First-principles data

When Ga4Zn2La3 (space group C2/m) is calculated with r2SCAN, the electron occupation of the 4s subshell per gallium atom is 1.2, the occupied Ga 4s band center relative to the Fermi level is -6.18 eV, the electron occupation of the 4p subshell per gallium atom is 2.5 and the occupied Ga 4p band center relative to the Fermi level is -1.80 eV.

We ran r2SCAN+rVV10 on P3N3Br3F3 (space group Cmc21) and found that its electron occupation of the 2p subshell per fluorine atom is 5.5 and its occupied F 2p band centre relative to the VBM is -5.79 eV.